DFT-HSE06 gives CsZn4AsP2 in P4/mmm a computed lowest direct bandgap of 0.94 eV. DFT-PBE gives LaAu₃ in #194 a mass density of 13.20 g/cm³, a cohesive energy of 4.03 eV/atom and a N(EF) of 0.41 per eV per atom.